Computed values

Task: estimate the optB88-vdW//r2SCAN+rVV10 result for the reaction O-H* + MoCl5 → O-MoCl4* + HCl on aminated monoclinic HfO2(001), with 3.8 bridging NH2 and 3.8 bridging OH per nm² (1.06 nm² cell) (remark: r2SCAN+rVV10 missed its lab check on barriers; the adsorbed molecule has a nearly broken bond; the slab has a lower form).
Answer: activation barrier (from the adsorbed state) 0.53 eV